Cl abstraction from adsorbed Al(CH3CH(CH2)CH3)2Cl, yielding Al(CH3CH(CH2)CH3)2* + Cl*, on the Al/Cu-terminated (001) face of η2-CuAl (axes b < c < a) by harmonic transition-state theory on optB88-vdW//rev-vdW-DF2 (remark: the same calculation in rev-vdW-DF2 missed its lab check on barriers) => log10 of the forward rate constant in s⁻¹ (200 °C) 8.1, log10 of the forward rate constant in s⁻¹ (300 °C) 9.0, log10 of the forward rate constant in s⁻¹ (400 °C) 9.6, log10 of the backward rate constant in s⁻¹ (300 °C, per site at unit coverages) 10.8, log10 of the reaction probability per collision from the gas (300 °C) 0.0
the reaction Ru(dmbd)(CO)3* → Ru(CO)3* + dmbd* on Ru(0001) precovered with 3.8 CO per nm², 1.59 nm² cell, dmbd: 2,3-dimethylbutadiene by harmonic transition-state theory on optB88-vdW//rev-vdW-DF2 (remark: the same calculation in rev-vdW-DF2 missed its lab check on clean surfaces' barriers; a ligand is bound by another atom than usual; an adsorbed state may be short-lived; the barrier may be far too high, as the top wasn't joined to the reactant; no saddle, as the path falls straight to the products; may be too fast, as any rise to the separated fragments isn't counted) => log10 of the forward rate constant in s⁻¹ (200 °C) 5.9, log10 of the forward rate constant in s⁻¹ (300 °C) 7.3, log10 of the forward rate constant in s⁻¹ (400 °C) 8.2
the reaction CH3N(CH)NH2* → CH3NCH* + NH2* on W(110) by harmonic transition-state theory on optB88-vdW//rev-vdW-DF2 (remark: the same calculation in rev-vdW-DF2 missed its lab check on barriers) => log10 of the forward rate constant in s⁻¹ (200 °C) 11.7, log10 of the forward rate constant in s⁻¹ (300 °C) 12.0, log10 of the forward rate constant in s⁻¹ (400 °C) 12.2, log10 of the backward rate constant in s⁻¹ (300 °C, per site at unit coverages) -10.7
the reaction Si2H6* + Cl* → SiH3SiH2* + HCl* on Si-terminated NiSi2(111) precovered with 8.7 Cl per nm², 1.15 nm² cell by harmonic transition-state theory on RPBE//rev-vdW-DF2 (remark: the surface itself rearranges; the layer rearranges into a higher form than its reference, and a lower one may exist; the barrier may be too high, as the path starts above the reactants' lowest state; a lower path, on which other bonds change too, may exist) => log10 of the forward rate constant in s⁻¹ (200 °C, per site at unit coverages) -26.7, log10 of the forward rate constant in s⁻¹ (300 °C, per site at unit coverages) -20.2, log10 of the forward rate constant in s⁻¹ (400 °C, per site at unit coverages) -15.6, log10 of the backward rate constant in s⁻¹ (300 °C, per site at unit coverages) -11.9